Computed values

crystal, case, method, remark, lattice constant along the metal–oxygen chains [Å], halogen-bridged-axis lattice constant [Å], "dimerization, long minus short halogen-bridged metal–metal distance [Å]"
NbOI2-type TaOI2 monolayer, initialized with a polar distortion and relaxed, r2SCAN+rVV10, it has no polar well, 3.867, 7.442, 1.322